## the aqueous cleavage of the Ta-O bond of TaO(OH)2-OTaO(OH)2 (a cluster model of Ta2O5) by HF, 4 further explicit waters, etchant at 1 mol/L, a path on which the metal first binds the new group
ωB97M-V/C-PCM//B3LYP-D4 results
remark: this method missed its lab check; the vibrations don't confirm a saddle; includes the metal's uptake of water; the metal may hold too few waters; forms with a further bridge, which can be much lower, were left out
relative Gibbs energy of TS3 (Ta-O scission, 25 °C, separated reactants = 0): -101.0 kJ/mol

## wet-etch step in which HF in water breaks the Si-Ge bond of the SiGe cluster model Si(OH)<sub>2</sub>F-GeH<sub>3</sub>, 3 further explicit waters, etchant at 1 mol/L, associative path
r²SCAN-D4/SMD//B3LYP-D4 results
remark: this method missed its lab check; in ωB97M-V/SMD it lies below a neighboring minimum, so is no barrier from that side
ΔG(TS3, 2 H transfers) vs. separated reactants at 25 °C: 25.4 kJ/mol